First-principles data

With r2SCAN+rVV10, we obtain for orthorhombic Ba3CeSe7 (space group Imm2) a lattice contribution to the thermal conductivity at 300 K, maximized over direction (Boltzmann equation, r2SCAN functional) of 1.65 W/(m·K).
Calculations on rhombohedral NaTmZnS3 (space group R3m) (temperature: 300) with r2SCAN+rVV10 yield a lattice contribution to the thermal conductivity at 300 K, maximized over direction (Boltzmann equation, r2SCAN functional) of 5.97 W/(m·K), a mean κ_lat at 300 K with no phonon–isotope scattering (r2SCAN phonon BTE) of 4.72 W/(m·K), a fractional four-phonon contribution to the inverse lifetime of heat-carrying phonons at 300 K from Boltzmann transport theory at the r2SCAN level of 7.3 %, a Λ50 at 300 K (phonon BTE, r2SCAN) of 28.9 nm, a κL along a at 300 K (BTE, r2SCAN) of 5.97 W/(m·K) and a κ_lat,b (300 K, BTE, r2SCAN) of 5.97 W/(m·K).
With DFT-r2SCAN, we obtain for Be2Al2CSe3 (space group P-4m2) (temperature: 300) a lattice contribution to the thermal conductivity at 300 K, maximized over direction (Boltzmann equation, r2SCAN functional) of 57.36 W/(m·K), a mean κ_lat at 300 K with no phonon–isotope scattering (r2SCAN phonon BTE) of 62.70 W/(m·K), a fractional four-phonon contribution to the inverse lifetime of heat-carrying phonons at 300 K from Boltzmann transport theory at the r2SCAN level of 4.0 %, a Λ50 at 300 K (phonon BTE, r2SCAN) of 132.1 nm, a κL along a at 300 K (BTE, r2SCAN) of 57.36 W/(m·K) and a κ_lat,b (300 K, BTE, r2SCAN) of 57.36 W/(m·K).
Calculations on tetragonal B2AsP (space group P-42c) with DFT-r2SCAN yield a lattice contribution to the thermal conductivity at 300 K, maximized over direction (Boltzmann equation, r2SCAN functional) of 274.48 W/(m·K).